Simulation summary

Y6In5Ga (space group Cmmm, No. 65) / r²SCAN / small-sphere absorption in water over the 400–700 nm range: 14 μm²/μm³ / small-sphere absorption in water over the 700–1350 nm range: 3.6 μm²/μm³